beta-Si3N4 (P63/m), defect pair of C at the N position and C at the N position, charge 0, on the N site with 3 Si at 1.73 Å, atom: N with 3 Si at 1.70 to 1.72 Å, 2.8 Å from the defect; PBEsol ΔSCF on r2SCAN geometries (remark: such values missed their lab check); nitrogen 1s core-electron binding energy minus its value at the same site in the defect-free lattice -0.30 eV; N 1s core-level shift with respect to the site-averaged pristine bulk value -0.21 eV
α-cristobalite SiO2(101) surface with 4.9 single silanol groups per nm², N atom (in C4H13HfN2O; bonded to 2 C and Hf; one of 2 alike) of the adsorbed product of the step O-Hf(C5H5)(NMe2)2* + H2O → O-Hf(NMe2)2(OH)* + CpH (earlier: HfCp(NMe2)3 binds at O-H and loses NMe2 as HNMe2), surface coverage 0.61 nm⁻²; r2SCAN ΔSCF on r2SCAN+rVV10 geometries (remark: not checked against measurements; the product may have lower forms); N 1s CLS (reference: N bonded to 2 C and 1 Hf in CpHf(NMe2)3 gas) 0.58 eV; initial-state contribution to the N 1s core-level shift relative to N bonded to 2 C and Hf in gas-phase HfCp(NMe2)3 0.94 eV; final-state contribution to the N 1s core-level shift relative to N bonded to 2 C and Hf in gas-phase HfCp(NMe2)3 -0.36 eV